crystal	symmetry	functional	conduction-band effective mass [m_e]
hexagonal CaBaPH	P6₃mc	r2SCAN meta-GGA	1.16